DFT results

- tetragonal ZrIn3 (I4/mmm), biaxial ε∥ = +1.2%, (001) plane: r²SCAN (remark: without LO-TO splitting) ω_max(Γ) 174 cm^-1
- Cu3Au-type Pt3Cd, biaxial ε∥ = +1.6%, (001) plane: PET-MAD-S 1.6 (machine-learned potential) volume 16.3 Å³ per atom
- cubic Sc4CuRu3 (Im-3m): PBEsol DOS within ~0.4 eV of EF 0.584 states/eV per atom, Voigt–Reuss–Hill shear modulus 59.43 GPa, E_VRH 156.6 GPa, highest Γ-point phonon frequency of the simulation cell 271.5 cm^-1, E_mix (ref. ScRu and ScCu, both Pm-3m) -50.68 meV per atom, νH 0.317
- tetragonal CaFe2Al3 (P4/mmm): r²SCAN (remark: without LO-TO splitting) ω_max(Γ) 364 cm^-1